Calculated properties

We ran r²SCANh, of the electrons alone, at long wavelengths on M'-yttrium orthotantalate (P2/c) and found that its linear birefringence is 0.084 and its refractive index is 2.032.
When La2YGa3O9 (lanthanum yttrium gallium oxide) (P3c1) is calculated with r²SCAN, of the electrons alone, at long wavelengths, the linear birefringence is 0.062 and the refractive index is 2.124.
When LiCsSi2Te3 (R3c) is calculated with r²SCAN, of the electrons alone, at long wavelengths, the linear birefringence is 0.478 and the refractive index is 2.511.
Measurements on GeO2 (amorphous) find a refractive index of 1.6 (glass). Measurements on GeO2 (hexagonal, P3121) find a size of the birefringence of 0.04. We ran B3LYP, of the electrons alone, at long wavelengths on GeO2 (C2/c) and found that its linear birefringence is 0.014 and its refractive index is 1.696.